Calculated properties

Task: estimate the DD-RSH-CAM result for an interstitial Ti atom in Si2CN4 [Aea2].
Answer: minimum Ti–N interatomic distance in charge state -4 2.07 Å